DFT (r2SCAN) predicts that SrZrFe₄ in F4̄3m, No. 216 has a magnetization M of 1.26 μB per atom.
DFT (r2SCAN) predicts that CsKNi₂F₆ in P4/mmm, No. 123 has a magnetization M of 0.00 μB per atom.
DFT (PBEsol) gives CoAg in R3̄m, No. 166 a magnetization M of 0.85 μB per atom.
PBE+U predicts that Rb₆Mn₂O₅ in C2/m, No. 12 has a magnetization M of 0.00 μB per atom.
revTPSS gives Mg2CdFeO4 in P4/mmm a magnetization M of 0.44 μB per atom.
PBE+U predicts that Sr₃InMnO₆ in C2/c, No. 15 has a magnetization M of 0.36 μB per atom.
DFT (PBE) predicts that Mn₄Ru₂Co₉Si₅ in R3̄m, No. 166 has a magnetization M of 1.09 μB per atom.
PBE0 gives Ba₂LaRuO₆ in C2/m, No. 12 a magnetization M of 0.30 μB per atom.
DFT (r2SCAN) gives CsCoNb₂O₇ in Pmc2₁, No. 26 a magnetization M of 0.00 μB per atom.
WC predicts that Fe3GaC in Pm-3m (spins ferromagnetic) has a magnetization M of 0.64 μB per atom.
PW91+U predicts that NiO in R3̄m, No. 166 has a magnetization M of 0.00 μB per atom.
WC gives FeCo3PdNi3 in P-4m2 (+2.4% uniaxial strain along [001]) a magnetization M of 1.21 μB per atom.
DFT (PBE) gives CuFeSe2 in P3m1 a magnetization M of 0.93 μB per atom.
DFT (LDA) gives Fe₂SeTe in P4mm, No. 99 (-2.4% biaxial strain parallel to (001)) a magnetization M of 0.87 μB per atom.
DFT (r2SCAN) predicts that CuFeGe₂O₆ in C222, No. 21 has a magnetization M of 0.50 μB per atom.
hybrid DFT (HSE06) predicts that a 2D sheet of CoPd₅Br₂ has a magnetization M of 0.62 μB per atom.